Calculated properties

Compound & System & Method & Remark & ΔE$_{seg}$ of the lowest-energy segregation site vs. the most stable bulk Cu site (negative = favourable) [eV] \\
\hline
Ta at the interface of a Σ13 (320)[001] symmetric tilt bicrystal of fcc Cu & solute coverage 1.45 atoms/nm² & r²SCAN & this method missed its lab check & -0.80 \\